Simulation summary

We ran GGA-PBE on Mg$_6$AlSn in P-6m2 (+0.75% (11-20) biaxial strain) and found that its strain along the (11-20) plane normal is -0.556 %.

When TaNbC in P-3m1 (+0.75% (11-20) biaxial strain) is calculated with GGA-PBE, the strain along the (11-20) plane normal is -0.479 %.

When HfTiVN$_3$ in P3m1 (+0.8% (11-20) biaxial strain) is calculated with GGA-PBE (remark: doubtful), the strain along the (11-20) plane normal is -0.552 %.

We ran GGA-PBEsol on HfTi$_2$N$_3$ in P-3m1 (-1.6% (11-20) biaxial strain) and found that its strain along the (11-20) plane normal is 1.047 %.

When Zr$_2$N$_2$S in P-3m1 (-1.2% (11-20) biaxial strain) is calculated with GGA-PBEsol, the strain along the (11-20) plane normal is 1.072 %.

We ran PBE+D3(BJ) on Sn$_2$S$_3$Se in P3m1 (+3% (11-20) biaxial strain) and found that its strain along the (11-20) plane normal is -0.918 %.

We ran GGA-PBE on CdHgAsI in R3m (+0.75% (11-20) biaxial strain) and found that its strain along the (11-20) plane normal is -0.748 %.

We ran GGA-PBE on V2MnCoAs2 in R3m (-1.5% biaxial strain in the (11-20) plane) and found that its strain along the (11-20) plane normal is 1.279 %.

We ran GGA-PBEsol on wurtzite InN in P63mc (-2.25% biaxial strain in the (11-20) plane) and found that its strain along the (11-20) plane normal is 2.219 %.

We ran GGA-PBEsol on ferroelectric LiNbO$_3$ (+1.5% (11-20) biaxial strain) and found that its strain along the (11-20) plane normal is -0.949 %.

When KLaNBr in R3m (+1.6% (11-20) biaxial strain) is calculated with GGA-PBEsol, the strain along the (11-20) plane normal is -1.153 %.

We ran r²SCAN on Ti$_7$C$_3$N$_4$ in R3m (-0.75% (11-20) biaxial strain) and found that its strain along the (11-20) plane normal is 0.421 %.

When Mg$_2$Cd$_2$HgSe$_5$ in P3m1 (+1.5% (11-20) biaxial strain) is calculated with GGA-PBE, the strain along the (11-20) plane normal is -1.473 %.

We ran r²SCAN on NbMoCSi in R3m (-1.2% (11-20) biaxial strain) and found that its strain along the (11-20) plane normal is 1.565 %.

We ran GGA-PBEsol on Ba$_2$ZrTiS$_6$ in P-3m1 (-3.6% (11-20) biaxial strain) and found that its strain along the (11-20) plane normal is 2.403 %.

When TiAl in P-6m2 (+0.8% biaxial strain in the (11-20) plane) is calculated with GGA-PBE, the strain along the (11-20) plane normal is -1.062 %.